ZrN [Fm-3m], dissolved Zn, rich limits set by the pure elements or spontaneous vacancies, ignoring other compounds by optB86b-vdW on r²SCAN geometries (remark: the same calculation in r2SCAN missed its lab check) -> equilibrium E_a for N-vacancy-assisted diffusion from the ground-state site, Zr-rich 2.93 eV, activation energy for N-vacancy-mediated diffusion at equilibrium under N-rich conditions, referenced to the most stable site 10.95 eV